Computed values

[HSE06] monoclinic BaAs₂ (space group No. 11), constrained to the CaAs₂ lattice (remark: doubtful: a control may not isolate what it is meant to, or may not be quite as described): DOS near EF (about ±0.2 eV) = 0.083 states/eV per atom